Computed values

Q: What does r2SCAN+rVV10 give for the (110) Fe2Rb4S5 surface (P-1, #2) (Rb termination above 2 Rb, from the bulk band edges)?
A: The ionization energy is 3.59 eV.

Task: estimate the r2SCAN+U result for the (110) CrCuNa2F7 surface (Pnma, #62) (half a plane of F termination above F, F, 2 F, 2 F, Na4Cu2Cr2, 2 F, 2 F, F, F, 2 F and F, from the bulk band edges).
Answer: ionization energy 6.64 eV

Task: estimate the HSE06 result for the (10-14) surface of KLuS2 (potassium lutetium sulfide) (R-3m, #166) (S termination above KLu, from the bulk band edges).
Answer: ionization energy 5.29 eV

Task: estimate the HSE06 result for the (110) In2Ca3As4 surface (Pnnm, #58) (As termination above In, Ca and As, from the bulk band edges).
Answer: ionization energy 4.57 eV

Task: estimate the HSE06 result for the (110) surface of AgSnF5 (C2/c) (ending in Ag over F, from the bulk band edges).
Answer: ionization energy 8.35 eV

Q: What does HSE06 give for the (001) surface of Ni2FeO2(BO3) (Pbam) (ending in half a plane of Ni3O4 over NiFe2O6B2, from the bulk band edges)?
A: The ionization energy is 6.53 eV.

Q: What does HSE06 give for the (10-12) ZnMgS2 surface (P3m1, #156) (half a plane of Mg termination above S, from the bulk band edges)?
A: The ionization energy is 7.30 eV.

Task: estimate the HSE06 result for the (01-15) CdBa2B6O12 surface (R-3, #148) (O termination above O and O, from the bulk band edges).
Answer: ionization energy 7.44 eV

Q: What does r2SCAN+U give for the (001) Zn3V4P6O24 surface (P-1, #2) (O termination above V, O and P, from the bulk band edges)?
A: The ionization energy is 5.96 eV.

Task: estimate the r2SCAN result for the (010) Hf3O3N2 surface (Cm, #8) (Hf3O3N2 termination above Hf3O3N2, from the bulk band edges).
Answer: ionization energy 5.48 eV

Q: What does r2SCAN+rVV10 give for the (111) Nb4AlTe4Se4 surface (F-43m, #216) (Al termination above Se, from the bulk band edges)?
A: The ionization energy is 5.50 eV.

Q: What does r2SCAN give for the (10-11) Ru3Hf2Sb2 surface (R3m, #160) (Hf termination above Ru, Sb, Ru, Hf and Ru, from the bulk band edges)?
A: The ionization energy is 3.18 eV.

Q: What does r2SCAN give for the (110) CdAg2SiSeS3 surface (Cm, #8) (half a plane of Cd termination above Se, from the bulk band edges)?
A: The ionization energy is 5.29 eV.

Task: estimate the r2SCAN result for the (010) Sr2GeF8 surface (C2/m, #12) (2 F termination above Sr2GeF4, from the bulk band edges).
Answer: ionization energy 8.39 eV

Q: What does r2SCAN give for the (010) β-silver aluminate surface (O termination above AgAl, from the bulk band edges)?
A: The ionization energy is 6.40 eV.

Task: estimate the HSE06 result for the (011) surface of KAsO3 (potassium metaarsenate) (P2_12_12_1, #19) (KO termination above KO and O, from the bulk band edges).
Answer: ionization energy 7.36 eV